Calculated properties

B in place of one Si atom 5.1 Å below the Si-terminated C49-TiSi2(021) surface, axes a < c < b by r2SCAN+rVV10 on rescaled rev-vdW-DF2 geometries (remark: the same calculation in rev-vdW-DF2 missed its lab check on pure metals; the real surface would probably be partly covered by its own adatoms) → energy change on replacing one silicon atom with boron drawn from gaseous BH3 less 3/2 H2, the removed atom going to solid silicon 0.35 eV